Simulation summary

With HSE06, we obtain for trigonal MgSi₅C₅ (No. 156) a hole Fermi surface complexity factor (HSE06) of 5.4, a smallest principal hole effective mass (HSE06) of 0.21 m0, a HSE06-calculated hole mass mh along the highest-mass direction of 3.04 m0, a smallest HSE06-calculated vertical energy distance from the hole band to the next band near the VB edge of 0.78 eV, an assured hole complexity factor calculated with the HSE06 hybrid functional of 5.4 and an assured hole density-of-states effective mass (HSE06) of 1.69 m0.
With r2SCAN, we obtain for monoclinic AuBiO₂ (No. 11) a density of 10.37 g/cc and a cohesive energy of the solid of 3.66 eV/atom.
With r2SCAN, we obtain for TaWB2 (Amm2) a formation energy of -0.64 eV/atom.
With PBEsol, we obtain for the (111) face of cubic Ni₃CoH₈ (No. 221) (treated as non-magnetic) a γ_surf of 0.76 J/m2.
With r2SCAN+rVV10, we obtain for K2LiCoH6 (Fm-3m) a magnetization M of 0.00 μB/atom.
Calculations on monoclinic ZnNi₂Mn₃ (No. 12) with r2SCAN yield a shear modulus G of 67 GPa and a Young's modulus of 171 GPa.
Calculations on CsKSb (Pnma) with r2SCAN yield an ε∞ (r2SCAN) of 6.28.
Calculations on triclinic Bi₆PbO₁₂ (No. 2) with r2SCAN yield a volume per atom of 15.7 A^3/atom.